DFT results

[r2SCAN+rVV10] surface-fluorinated α-Al₂O₃(0001), 15.3 F nm⁻², top Al atom (originally bonded to 3 O and 3 F) carrying 1 TMEDA (TMEDA = tetramethylethylenediamine), in-plane supercell area: 1.37 nm2 (remark: a state may be metastable): atomic charge of Al from Bader analysis = 2.60 e, net Bader charge of all ligands = 0.13 e, outward relaxation of the Al atom = 1.81 Å, shortest Al–surface bond length = 1.71 Å, number of remaining Al–surface bonds = 3
[rev-vdW-DF2] Ti(cyclo[CCHCHCHCH])Cl3 adsorbed on Si-terminated C49-TiSi2(021) (axes a < c < b) (remark: this method missed its lab check): ΔE_form (ref. Ti(s), CH₄(g), HCl(g), H₂(g)) = 0.26 eV
[HSE06 on r2SCAN geometries] amorphous In-Ga-Zn oxide (In:Ga:Zn = 1:1:4), H atom (neighbours Zn at 1.64 Å (which has 3 O), Zn at 1.78 Å (4 O); nearest O at 2.49 and 2.57 Å) at interstitial H (charge -1; as H on metal; nearest metals Zn at 1.6 Å, Zn at 1.8 Å, In at 2.9 Å, Zn at 3.0 Å and In at 3.3 Å) (remark: such values missed their lab check, which had only other elements; a learned potential made the glass; usually not the lowest form at this charge): ²H quadrupole coupling constant C_Q = 0.063 MHz, EFG asymmetry parameter η = 0.40
[harmonic transition-state theory on RPBE//rev-vdW-DF2] reaction Ti(N(CH3)2)3Cp(NH)* + H* → Ti(N(CH3)2)2Cp(NH)* + HN(CH3)2* on N/Ti-terminated TiN(100) (remark: a lower path, on which other bonds change too, may exist): log10 of the forward rate coefficient in s⁻¹ per surface site at 200 °C, for unit coverages of the reactants = 5.7, log10 of the forward rate coefficient in s⁻¹ per surface site at 300 °C, for unit coverages of the reactants = 6.9, log10 of the forward rate coefficient in s⁻¹ per surface site at 400 °C, for unit coverages of the reactants = 7.7, log10 of the reverse rate constant in s⁻¹ at 300 °C, per site at unit coverages = -9.5
[r2SCAN+rVV10] (Ga, Nb)-codoped t-HfO₂ (P42/nmc) with dopants on 12.5% and 12.5% of cation sites, respectively, no applied stress, one SQS realization with cell contents Hf₂₄Ga₄Nb₄O₆₄ (remark: the tetragonal cell is distorted, and is tetragonal only on average): Bader charge of Ga (average) = 2.02 e, Bader charge of Hf (average) = 2.73 e, Bader charge of Nb (average) = 2.87 e, Bader charge of O (average) = -1.33 e
[r²SCAN] substitutional N at the O site in amorphous InGaZnO₄ quenched at 270 K/ps, n-type limit (EF at the CBM), chemical potentials set by ½N₂ and ½O₂, original first shell of the O site: Zn at 1.93 Å, In at 2.06 and 2.13 Å (remark: a learned potential made the glass; not checked against measurements, and a related check on crystals missed; one site in one model; includes a lasting rearrangement of the glass): energy of formation for charge state +1 = 5.40 eV
[LDA] AlN (wurtzite), Ga content 50% of cation sites, no applied stress, one SQS realization with cell contents Al₂₄Ga₂₄N₄₈: ε11^S (static, ⊥ c) = 8.85, clamped static relative permittivity along the c axis = 9.99
[PBE0-D3(BJ)//ωB97X-D3(BJ)] gas-phase dissociative electron attachment e⁻ + Se(NH2)(NEtMe) → Se(NH2)⁻ + NEtMe (remark: not checked against measurements): thermodynamic threshold energy at 0 K = 0.57 eV